With r²SCAN, we obtain for an In–O defect pair (In_Ga–Oᵢ) in monoclinic Ga₂O₃ (global-minimum configuration found for each charge state) (remark: the pair may not be bound; not checked against measurements) a lowest principal value of the force dipole tensor at defect charge q = 0 (positive when it dilates the crystal) of 14.1 eV, an intermediate eigenvalue of the elastic dipole tensor in charge state 0 (positive for lattice expansion) of 19.8 eV and an elastic dipole tensor, max. principal value (q = 0, > 0 for expansion) of 20.8 eV.
Calculations on Zn on Au's site next to a vacancy of Au in Au (Fm-3m) (in the lowest form on its migration path) with r²SCAN (remark: a rival form or path lies close; the same calculation in PBEsol missed its lab check) yield a lowest eigenvalue of the elastic dipole tensor (positive for lattice expansion) of -10.6 eV, a second-largest principal component of the elastic dipole tensor (positive if the defect expands the lattice) of -10.4 eV and a largest principal value of the elastic dipole tensor (positive for lattice expansion) of -10.4 eV.
Calculations on Mg on Al's site next to interstitial H in rhombohedral LaAlO3 (R-3c) (in its lowest form at each charge) with HSEsol (remark: rough, as the host's stress is far from linear; the supercell may bias an open shell's anisotropy; not checked against measurements) yield a lowest principal elastic dipole moment at charge +1 and EF = Ev (positive sign: defect expands the lattice) of 6.3 eV, a middle of the three eigenvalues of the elastic dipole P, charge state q = +1, Fermi level pinned at the VBM, P > 0 for expansion of 14.5 eV and a largest principal value of the elastic dipole tensor in charge state +1 with the Fermi level at the VBM (positive for lattice expansion) of 20.1 eV.
Calculations on interstitial C (Cᵢ) in In1 P1 (lowest-energy state along the hop path) with HSE (remark: the same calculation in r2SCAN missed its lab check) yield a lowest principal value of the force dipole tensor at defect charge q = 0 (positive when it dilates the crystal) of 2.2 eV, an intermediate eigenvalue of the elastic dipole tensor in charge state 0 (positive for lattice expansion) of 7.4 eV and an elastic dipole tensor, max. principal value (q = 0, > 0 for expansion) of 10.7 eV.
Calculations on interstitial He (Heᵢ) in α-Ti (P6₃/mmc) (lowest-energy state along the hop path) with RPBE (remark: a rival form or path lies close; the same calculation in PBEsol missed its lab check) yield a lowest eigenvalue of the elastic dipole tensor (positive for lattice expansion) of 4.7 eV, a second-largest principal component of the elastic dipole tensor (positive if the defect expands the lattice) of 4.7 eV and a largest principal value of the elastic dipole tensor (positive for lattice expansion) of 5.9 eV.
Calculations on Hf on Si's site next to Hf on Si's site in α-quartz SiO2 (P3221) (in its lowest form at each charge) with r²SCAN (remark: the supercell may bias an open shell's anisotropy; not checked against measurements) yield a lowest principal elastic dipole moment at charge -1 and EF = Ev (positive sign: defect expands the lattice) of 5.4 eV, a middle of the three eigenvalues of the elastic dipole P, charge state q = -1, Fermi level pinned at the VBM, P > 0 for expansion of 10.4 eV and a largest principal value of the elastic dipole tensor in charge state -1 with the Fermi level at the VBM (positive for lattice expansion) of 17.3 eV.
Calculations on an Al–vacancy defect pair (AlZn–VS) in zinc blende ZnS (global-minimum configuration found for each charge state) with HSE (remark: the pair may not be bound; not checked against measurements) yield a lowest principal elastic dipole moment at charge +3 and EF = Ev (positive sign: defect expands the lattice) of 13.2 eV, a middle of the three eigenvalues of the elastic dipole P, charge state q = +3, Fermi level pinned at the VBM, P > 0 for expansion of 13.2 eV and a largest principal value of the elastic dipole tensor in charge state +3 with the Fermi level at the VBM (positive for lattice expansion) of 15.0 eV.
Calculations on a Be–Cl defect pair (BeSi–ClC) in 4H-SiC (P6₃mc) (global-minimum configuration found for each charge state) with DD-r²SCAN (remark: not checked against measurements) yield a lowest principal elastic dipole moment at charge +1 and EF = Ev (positive sign: defect expands the lattice) of 6.8 eV, a middle of the three eigenvalues of the elastic dipole P, charge state q = +1, Fermi level pinned at the VBM, P > 0 for expansion of 11.3 eV and a largest principal value of the elastic dipole tensor in charge state +1 with the Fermi level at the VBM (positive for lattice expansion) of 12.1 eV.
Calculations on a Ge–N defect pair (GeY–NO) in C-type Y₂O₃ (global-minimum configuration found for each charge state) with DD-r²SCAN (remark: not checked against measurements) yield a lowest principal value of the force dipole tensor at defect charge q = 0 (positive when it dilates the crystal) of -11.4 eV, an intermediate eigenvalue of the elastic dipole tensor in charge state 0 (positive for lattice expansion) of -10.6 eV and an elastic dipole tensor, max. principal value (q = 0, > 0 for expansion) of -6.1 eV.
Calculations on a N–S defect pair (NC–SC) in cubic diamond (C) (global-minimum configuration found for each charge state) with r²SCAN yield a lowest principal elastic dipole moment at charge +1 and EF = Ev (positive sign: defect expands the lattice) of 16.3 eV, a middle of the three eigenvalues of the elastic dipole P, charge state q = +1, Fermi level pinned at the VBM, P > 0 for expansion of 16.3 eV and a largest principal value of the elastic dipole tensor in charge state +1 with the Fermi level at the VBM (positive for lattice expansion) of 48.1 eV.
With HSEsol, we obtain for a Ga–Li defect pair (GaMg–LiMg) in Mg1 O1 (global-minimum configuration found for each charge state) (remark: the pair may not be bound; not checked against measurements) a lowest principal elastic dipole moment at charge -2 and EF = Ev (positive sign: defect expands the lattice) of 16.2 eV, a middle of the three eigenvalues of the elastic dipole P, charge state q = -2, Fermi level pinned at the VBM, P > 0 for expansion of 17.1 eV and a largest principal value of the elastic dipole tensor in charge state -2 with the Fermi level at the VBM (positive for lattice expansion) of 17.8 eV.
Calculations on a Si–vacancy defect pair (SiAs–VGa) in As1 Ga1 (global-minimum configuration found for each charge state) with DD-r²SCAN (remark: the pair may not be bound) yield a lowest principal elastic dipole moment at charge -3 and EF = Ev (positive sign: defect expands the lattice) of -9.5 eV, a middle of the three eigenvalues of the elastic dipole P, charge state q = -3, Fermi level pinned at the VBM, P > 0 for expansion of -3.5 eV and a largest principal value of the elastic dipole tensor in charge state -3 with the Fermi level at the VBM (positive for lattice expansion) of -3.5 eV.
Calculations on Ga on P's site in zinc-blende GaP (F-43m) (in its lowest form at each charge) with DD-r²SCAN (remark: the spin is unsure; not checked against measurements) yield a lowest principal value of the force dipole tensor at defect charge q = 0 (positive when it dilates the crystal) of 2.2 eV, an intermediate eigenvalue of the elastic dipole tensor in charge state 0 (positive for lattice expansion) of 3.1 eV and an elastic dipole tensor, max. principal value (q = 0, > 0 for expansion) of 8.6 eV.
With GGA-PBEsol, we obtain for interstitial N (Nᵢ) in Ca1 F2 (Fm3̄m) (lowest-energy state along the hop path) (remark: the supercell may bias an open shell's anisotropy; not checked against measurements) a lowest principal elastic dipole moment at charge +1 and EF = Ev (positive sign: defect expands the lattice) of 3.8 eV, a middle of the three eigenvalues of the elastic dipole P, charge state q = +1, Fermi level pinned at the VBM, P > 0 for expansion of 7.7 eV and a largest principal value of the elastic dipole tensor in charge state +1 with the Fermi level at the VBM (positive for lattice expansion) of 7.7 eV.
With HSE, we obtain for C on O's site next to Y on Al's site in alpha-Al2O3 (R-3c) (in its lowest form at each charge) (remark: the supercell may bias an open shell's anisotropy; not checked against measurements) a lowest principal value of the force dipole tensor at defect charge q = 0 (positive when it dilates the crystal) of 21.8 eV, an intermediate eigenvalue of the elastic dipole tensor in charge state 0 (positive for lattice expansion) of 28.4 eV and an elastic dipole tensor, max. principal value (q = 0, > 0 for expansion) of 37.7 eV.
With r²SCAN, we obtain for a Ca–Zn defect pair (CaAl–ZnAl) in Al1 N1 (global-minimum configuration found for each charge state) (remark: not checked against measurements) a lowest principal elastic dipole moment at charge -1 and EF = Ev (positive sign: defect expands the lattice) of 9.9 eV, a middle of the three eigenvalues of the elastic dipole P, charge state q = -1, Fermi level pinned at the VBM, P > 0 for expansion of 26.3 eV and a largest principal value of the elastic dipole tensor in charge state -1 with the Fermi level at the VBM (positive for lattice expansion) of 26.4 eV.
With DD-r²SCAN, we obtain for a N–Si defect pair (NO–SiZr) in monoclinic ZrO₂ (P2₁/c) (global-minimum configuration found for each charge state) (remark: not checked against measurements) a lowest principal elastic dipole moment at charge +3 and EF = Ev (positive sign: defect expands the lattice) of -9.2 eV, a middle of the three eigenvalues of the elastic dipole P, charge state q = +3, Fermi level pinned at the VBM, P > 0 for expansion of -1.6 eV and a largest principal value of the elastic dipole tensor in charge state +3 with the Fermi level at the VBM (positive for lattice expansion) of 0.1 eV.
Calculations on Mg on Hf's site next to Y on Hf's site in HfO2 (Pca21) (in its lowest form at each charge) with HSE (remark: not checked against measurements) yield a lowest principal elastic dipole moment at charge -1 and EF = Ev (positive sign: defect expands the lattice) of -0.1 eV, a middle of the three eigenvalues of the elastic dipole P, charge state q = -1, Fermi level pinned at the VBM, P > 0 for expansion of 14.6 eV and a largest principal value of the elastic dipole tensor in charge state -1 with the Fermi level at the VBM (positive for lattice expansion) of 18.0 eV.
Calculations on Sc on Hf's site next to Sc on Hf's site in HfZrO4 (Pc) (an ordered alloy, in its lowest form at each charge) with r²SCAN (remark: the pair may not be bound; not checked against measurements) yield a lowest principal elastic dipole moment at charge -2 and EF = Ev (positive sign: defect expands the lattice) of -1.4 eV, a middle of the three eigenvalues of the elastic dipole P, charge state q = -2, Fermi level pinned at the VBM, P > 0 for expansion of 5.5 eV and a largest principal value of the elastic dipole tensor in charge state -2 with the Fermi level at the VBM (positive for lattice expansion) of 6.0 eV.
Calculations on interstitial S in cubic BAs (F-43m) (in the lowest form on its migration path) with GGA-PBEsol (remark: not checked against measurements) yield a lowest principal value of the force dipole tensor at defect charge q = 0 (positive when it dilates the crystal) of 6.8 eV, an intermediate eigenvalue of the elastic dipole tensor in charge state 0 (positive for lattice expansion) of 10.8 eV and an elastic dipole tensor, max. principal value (q = 0, > 0 for expansion) of 38.9 eV.
Calculations on Ga on Si's site next to a vacancy of Si in diamond cubic Si (Fd-3m) (in its lowest form at each charge) with r²SCAN yield a lowest principal elastic dipole moment at charge +1 and EF = Ev (positive sign: defect expands the lattice) of -2.7 eV, a middle of the three eigenvalues of the elastic dipole P, charge state q = +1, Fermi level pinned at the VBM, P > 0 for expansion of -2.7 eV and a largest principal value of the elastic dipole tensor in charge state +1 with the Fermi level at the VBM (positive for lattice expansion) of -1.5 eV.
Calculations on an Al–Cu defect pair (AlZn–CuZn) in O1 Zn1 (global-minimum configuration found for each charge state) with HSE (remark: not checked against measurements) yield a lowest principal value of the force dipole tensor at defect charge q = 0 (positive when it dilates the crystal) of -2.8 eV, an intermediate eigenvalue of the elastic dipole tensor in charge state 0 (positive for lattice expansion) of -1.5 eV and an elastic dipole tensor, max. principal value (q = 0, > 0 for expansion) of -0.7 eV.
Calculations on Al on Sn's site next to Zn on Sn's site in rutile SnO2 (P42/mnm) (in its lowest form at each charge) with DD-r²SCAN (remark: the supercell may bias an open shell's anisotropy; not checked against measurements) yield a lowest principal elastic dipole moment at charge -2 and EF = Ev (positive sign: defect expands the lattice) of -12.2 eV, a middle of the three eigenvalues of the elastic dipole P, charge state q = -2, Fermi level pinned at the VBM, P > 0 for expansion of -8.2 eV and a largest principal value of the elastic dipole tensor in charge state -2 with the Fermi level at the VBM (positive for lattice expansion) of -2.0 eV.
Calculations on P replacing Se (PSe) in Se1 Zn1 (global-minimum configuration found for each charge state) with HSE (remark: not checked against measurements) yield a lowest principal value of the force dipole tensor at defect charge q = 0 (positive when it dilates the crystal) of -4.0 eV, an intermediate eigenvalue of the elastic dipole tensor in charge state 0 (positive for lattice expansion) of -0.1 eV and an elastic dipole tensor, max. principal value (q = 0, > 0 for expansion) of -0.1 eV.